DFT results

Formula; Symmetry; Case; Functional; Remark; γ_surf [J/m²]
MgSb₂Se₂S₂ (102) surface; Pnma; -; r2SCAN meta-GGA; -; 0.21
Hf2ReH; Immm; (015) surface; r2SCAN+rVV10; perhaps lowered by a distortion; 1.79
Ag2AuGe2Si3P6; Cm; (100) surface; r2SCAN meta-GGA; perhaps lowered by a distortion; 1.01
Bi₃NbO₇ (010) surface; C222₁; -; r2SCAN meta-GGA; -; 0.51
Na₂AgAl₄Si₂ (001) surface; I4/mmm; -; r2SCAN meta-GGA; -; 0.27
LiHf₂Co₂CuSn₂ (112̄0) surface; R3m; spin-paired calculation; r2SCAN meta-GGA; -; 1.63
CrHfSbO₆ (103) surface; P2₁/c; -; r2SCAN+U; -; 1.46
SiB₄CP₄ (202̄5) surface; R3m; -; r2SCAN meta-GGA; may be polar; 2.28
Ba6SrBi3F8; Pbam; (102) surface; r2SCAN+rVV10; -; 0.65
CaSe₂ (201) surface; Pa3̄; -; r2SCAN meta-GGA; -; 0.53
MnPtO₄ (101̄) surface; P2/m; -; r2SCAN meta-GGA; -; 1.11
Tl₂W₃Te₇I₆ (213̄1) surface; P31m; -; r2SCAN+rVV10; perhaps lowered by a distortion; 0.18
Li3AuZnGaAs3; C2221; (111) surface; r2SCAN meta-GGA; -; 0.50
Sc3TaS7; R-3; (3-1-24) surface; r2SCAN meta-GGA; -; 0.50
KGeNbO₅ (100) surface; P2₁/c; -; r2SCAN meta-GGA; -; 0.68
Pb₂Se₅ (401) surface; C2; -; r2SCAN+rVV10; -; 0.41